According to DFT (PBE), InGa2AlO6 (space group R3) has a mixing energy relative to In3AlO6 and Ga3AlO6 in the R3 structure of 15.36 meV atom⁻¹.
At the optB88-vdW level, the (100) surface plane of AlWMo (space group I4mm) (film thickness 6.5 Å) shows a N(E) within ~0.2 eV of EF of 0.739 states/eV per atom.
According to DFT (PBEsol), neutral N at an interstitial site in Nb (space group I4/mmm) (+1.5% biaxial strain in the (001) plane, 32-atom supercell) has a maximum host-atom displacement of 0.380 Å.
According to hybrid DFT (HSE06), the (100) surface plane of tetragonal ZrO2 (film thickness 3.6 Å) has a computed minimum direct energy gap of 5.215 eV. Experiment gives ZrO2 (tetragonal, P42/nmc) a smallest direct gap of 5.87 eV (film, nanostructure, 5 nm layers in Al2O3 nanolaminate, Al2O3 absorption subtracted, optical transmission and reflection).
At the DFT-LDA level, a (10-10)-oriented film of PtCuSn2 (around 11 Å in thickness) shows a vacuum work function of 4.62 eV.
At the HSE06@PBE level, the (0001) surface plane of hexagonal Lu2O3 (film thickness 17.2 Å) (remark: doubtful: the step to a band edge, which was taken from another method's bands, may not hold here) shows an ionization potential (IP) of 7.91 eV.
According to DFT (PBEsol), Pb2Cd3HgSe2Te4 (space group Cm) has a volume of 32.0 Å³ per atom.
According to DFT (r2SCAN), corundum-type In2O3 (space group R-3c) has a unit cell dimension a of 5.519 Å, a c lattice constant of 14.59 Å, a ρ of 7.189 g/cm^3, an average nearest-neighbor distance of 2.134 Å and a minimum distance between any two atoms of 2.134 Å. In the lab, it shows a = 5.487, c = 14.51 Å (α, corundum) and a density of 7.311 g/cm³ (hexagonal).